DFT-LDA predicts that InAl3O6 (R3) has an electron effective mass of 0.37 m0.
r2SCAN meta-GGA predicts that SnSi2 (P-3m1) has an electronic density of states near the Fermi level (within about 0.2 eV) of 0.275 states/eV per atom.
PET-MAD-S 1.6 (machine-learned potential) gives Na4LiF5 (I4/mmm) (+1% biaxial strain in the (001) plane) an E(ε) − E(0) of 0.917 meV atom⁻¹ and a mean in-plane stress σ$_{∥}$ (positive = tensile) of 1.244 GPa.
GGA-PBEsol predicts that AgCoAl (I4mm) has a lowest q = 0 optical phonon frequency ν$_{opt}$ (minus sign if imaginary) of 139.0 1/cm.
MACE-MPA-0 (machine-learned potential) gives spinel magnesium indium oxide (Fd$\bar{3}$m) (under 15 GPa) a mean atomic volume of 12.0 A^3/atom.
PET-OMat-S (machine-learned potential) gives ordered InCl$_{0.5}$Br$_{0.5}$ (R$\bar{3}$m) a mean atomic volume of 35.6 A^3/atom.
PBE+D3(BJ) gives ordered NbWS$_{3.5}$Se$_{0.5}$ (P3m1) (+3% uniaxial deformation along [1$\bar{1}$00], cell otherwise fixed) an E(ε) − E(0) of 9.628 meV atom⁻¹ and a uniaxial stress σ (positive in tension) of 5.764 GPa.
GGA-PBEsol gives cubic Mo$_{4}$GaSe$_{8}$ (+0.8% equibiaxial strain in (001)) a mass density of 6.888 g/cm^3, an average nearest-neighbor distance ⟨d$_{NN}$⟩ of 2.444 Å, a smallest first-neighbour distance of selenium of 2.426 Å, a d$_{max}$ from Se to its first coordination shell of 2.718 Å and a lattice strain perpendicular to the (001) planes of -0.739 %.
CHGNet 0.3.0 (machine-learned potential) predicts that Ag$_{3}$LiS$_{2}$ (Ibam) (remark: doubtful: it relaxed to a cell whose proportions differ from the given one's by over 8%) has a mean atomic volume of 21.7 A^3/atom.
revPBE predicts that Zr3GeO8 (P-43m) (remark: doubtful: it includes the strain energy of another functional's geometry) has a heat of formation of -2.80 eV atom⁻¹.
HSE06@PBE gives a sheet of PtSe2 a VBM depth below vacuum of 6.10 eV.
SevenNet-l3i5 (machine-learned potential) gives ordered Hf$_{0.6}$Zr$_{0.2}$Ti$_{0.2}$N (Imm2) a heat of formation of -1.76 eV atom⁻¹.
GGA-PBE gives manganese (Mn) (I$\bar{4}$3m) (remark: doubtful) a net magnetization of 0.33 Bohr magnetons per atom.
DFT-LDA predicts that Zn8SnSiGe2 (I4/mmm) has a mean atomic volume of 17.3 A^3/atom.
PBEsol+SOC gives a 2D form of WReSe$_{4}$ an electronic density of states near the Fermi level (within about 0.2 eV) of 0.342 states/eV per atom.
r2SCAN meta-GGA gives ordered CsPbCl$_{1.5}$Br$_{1.5}$ (Pmm2) a heat of formation of -1.68 eV atom⁻¹.
GGA-PBE predicts that SbGaN2 (P-4m2) has an electronic density of states near the Fermi level (within about 0.2 eV) of 0.358 states/eV per atom and a ⟨v$_{F}$⟩ of 3.963 10⁵ m/s.
GGA-PBEsol gives TiNbMo$_{2}$N$_{4}$ (Cm) a theoretical bandgap energy of 0.00 eV.
LDA (VWN) gives cesium iodide (CsI) (Pm$\bar{3}$m) (in the unit cell of CsBr) a theoretical minimum vertical band gap of 3.848 eV. Experiment gives unstrained CsI (Pm-3m) a band gap of 6.4 eV.
GGA-PBEsol gives antimony pentoxide (Sb$_{2}$O$_{5}$) (P2$_{1}$/c) (-0.8% equibiaxial strain in (100)) (remark: doubtful: this method may have relaxed the cell to another structure than the given one) a hole eff. mass (directional harmonic avg.) of 0.890 m0.
SevenNet-0 (machine-learned potential) gives Nb2WCN2 (P3m1) a Voigt–Reuss–Hill shear modulus of 119.9 GPa, a Hill-averaged Young's modulus of 313.0 GPa, an elastic stiffness c11 of 420.0 GPa, an elastic stiffness c12 of 191.8 GPa, an elastic stiffness c13 of 164.6 GPa and an elastic stiffness c33 of 540.1 GPa.
GW (G0W0 from LDA) predicts that rock salt lead sulfide (+3% axial strain in the [110] direction) has a theoretical minimum vertical band gap of 0.855 eV. Measurements on unstrained PbS (rocksalt, Fm-3m) find a smallest direct gap of 0.41 eV (300 K).
DFT-LDA predicts that silver (Ag) (R$\bar{3}$m) has an electronic density of states near the Fermi level (within about 0.2 eV) of 0.279 states/eV per atom and a ⟨v$_{F}$⟩ of 12.91 10⁵ m/s.
revPBE+D3(BJ) gives CaZnAsI (P3m1) (remark: doubtful: it includes the strain energy of another functional's geometry) a heat of formation of -0.73 eV atom⁻¹.
GGA-PBE predicts that Cs4InVP4 (I222) has a Voigt–Reuss–Hill shear modulus of 5.42 GPa, a Hill-averaged Young's modulus of 14.68 GPa, a ν$_{VRH}$ of 0.353, a polycrystalline P-wave velocity of 2.514 km s⁻¹ and a speed of sound (shear waves, polycrystal) of 1.197 km s⁻¹.
rSCAN predicts that MnPO3 (C2/m) has a maximum atom-resolved spin moment of 4.250 μ_B.
GGA-PBEsol gives ordered In$_{0.5}$Ga$_{0.5}$Sb (P3m1) a lowest q = 0 optical phonon frequency ν$_{opt}$ (minus sign if imaginary) of 30.87 1/cm.
PBE+D3 predicts that BiSbTe2 (P3m1) (-1.2% biaxial strain in the (0001) plane) has a mean atomic volume of 33.3 A^3/atom.
DFT-LDA predicts that alpha-manganese telluride (-1.5% axial strain in the [0001] direction) has a theoretical bandgap energy of 0.00 eV. Experiment gives unstrained MnTe (NiAs type, P63/mmc) a band gap of 1.3 eV.
WC gives thallium pyrovanadate (Tl$_{4}$V$_{2}$O$_{7}$) (P$\bar{3}$m1) (remark: doubtful: it includes the strain energy of another functional's geometry) a heat of formation of -1.69 eV atom⁻¹.
r2SCAN meta-GGA gives TaVO$_{5}$ (Pmm2) a theoretical bandgap energy of 1.20 eV.
GGA-PBEsol predicts that ordered Zr$_{0.5}$Ti$_{0.5}$O$_{2}$ (R$\bar{3}$m) has a mean atomic volume of 10.0 A^3/atom.